Computed values

Formula	Space group	Case	Functional	Remark	Result
alpha-Al2O3	-	interstitial tantalum, charge +2, spin 1/2, about Ci symmetry	HSE	this charge is never the stable one	net spin magnetization summed over all Al sites 0.05 electrons; net spin magnetization summed over all O sites 0.28 electrons; net spin magnetization summed over all Ta sites 0.68 electrons
wurtzite AlN	P63mc, No. 186	lithium dopant on an aluminum site neighboring a titanium dopant on an aluminum site, charge 0, spin 1/2, about Cs symmetry	HSE	-	net spin magnetization summed over all Al sites 0.00 electrons; net spin magnetization summed over all Li sites 0.02 electrons; net spin magnetization summed over all N sites 0.97 electrons; net spin magnetization summed over all Ti sites 0.00 electrons